Calculated properties

With HSE06, we obtain for a neutral vacancy on the Ru sublattice (next to 4 Al, 1 Nb and 3 Ti) in Ti$_2$NbRu$_6$Al$_3$ [C2/m, #12] (supercell of 24 atoms) a density of states within about 0.4 eV of the Fermi level of 0.389 states/eV per atom.
Calculations on a Zr-for-Hf substitution (site 1 of 2) in CaHf$_3$N$_4$ [P6$_3$/mmc, #194] (16.7% Zr-doped) with HSE12s yield a density of states within about 0.4 eV of the Fermi level of 0.197 states/eV per atom.
Calculations on a neutral Ir vacancy (next to 4 Cu and 8 Ir) in Ir3Cu [C2/m] (36-atom cell) with r2SCAN+SOC yield a density of states within about 0.4 eV of the Fermi level of 0.920 states/eV per atom.
Calculations on ordered Ta$_{1.5}$Nb$_{0.5}$VC$_3$ [P3m1, #156] with GGA-PBEsol yield a density of states within about 0.4 eV of the Fermi level of 0.398 states/eV per atom.
With HSE06, we obtain for Ta$_2$Pt$_9$Al [P4/mmm, #123] a density of states within about 0.4 eV of the Fermi level of 0.475 states/eV per atom.
Calculations on a neutral vacancy on the Sc sublattice (next to 1 Sb and 5 Te) in Sc$_4$SbTe$_3$ [Cmmm, #65] (supercell of 32 atoms) with LDA yield a density of states within about 0.4 eV of the Fermi level of 0.619 states/eV per atom.
With HSE06, we obtain for a Tl-for-Al substitution in UNi$_4$Al [F-43m, #216] (substitution level 1/4) a density of states within about 0.4 eV of the Fermi level of 0.706 states/eV per atom.
Calculations on an O-for-N substitution in Zr$_4$AlN$_2$ [Cmcm, #63] (substitution level 1/8) with GGA-PBEsol (remark: doubtful: it relaxed to a cell whose proportions differ from the given one's by over 8%) yield a density of states within about 0.4 eV of the Fermi level of 0.427 states/eV per atom.
Calculations on Y$_8$Ge$_5$S [I-4, #82] with HSE06 yield a density of states within about 0.4 eV of the Fermi level of 0.612 states/eV per atom.
Calculations on an Ir-for-Rh substitution in HfRhNi$_4$ [F-43m, #216] (substitution level 1/4) with r²SCAN yield a density of states within about 0.4 eV of the Fermi level of 1.223 states/eV per atom.
Calculations on Ti$_3$Co$_2$IrRh$_3$Al$_3$ [Imm2, #44] with HSE06 yield a density of states within about 0.4 eV of the Fermi level of 0.243 states/eV per atom and an energy of mixing from TiIrRhAl and TiCoRhAl in the I-4m2 structure of 132.0 meV/atom.
With LDA, we obtain for Co$_3$Si [P6$_3$/mmc, #194] a density of states within about 0.4 eV of the Fermi level of 1.404 states/eV per atom.
With GGA-PBEsol, we obtain for a neutral vacancy on the Cr sublattice in Ti$_3$CrN$_4$ [R-3m, #166] (supercell of 32 atoms) a density of states within about 0.4 eV of the Fermi level of 0.401 states/eV per atom, a spin polarisation near the Fermi level of 2.53 %, a net spin moment of the cell of 5.785 μB and a largest spin moment on one atom of 1.802 μB.
With OFR2, we obtain for a Ru-for-Fe substitution (13-fold site) in ordered Fe$_2$CoSn$_{0.5}$Si$_{0.5}$ [P-4m2, #115] (substitution level 1/16) a density of states within about 0.4 eV of the Fermi level of 0.626 states/eV per atom, a spin polarisation near the Fermi level of -5.88 %, a net spin moment of the cell of 41.14 μB and a largest spin moment on one atom of 2.832 μB.
Calculations on a Pt-for-Fe substitution (site 4 of 4) in Fe$_7$Co$_5$Ni$_2$ [P4/mmm, #123] (14.3% Pt-doped) with HSE06 yield a density of states within about 0.4 eV of the Fermi level of 0.220 states/eV per atom, a spin polarisation near the Fermi level of 1.42 %, a net spin moment of the cell of 30.71 μB and a largest spin moment on one atom of 3.407 μB.
With v2-sregTM, we obtain for a neutral vacancy on the Y sublattice in YPt$_2$Pd [P4/mmm, #123] (supercell of 32 atoms) a density of states within about 0.4 eV of the Fermi level of 0.801 states/eV per atom.